Computed values

CaFeH6Sr (F-43m, No. 216) / GGA-PBEsol / volume: 10 Å³ per atom
In2OTi6 (P-3m1, No. 164), relaxed from C2/m / GGA-PBEsol / volume: 16 Å³ per atom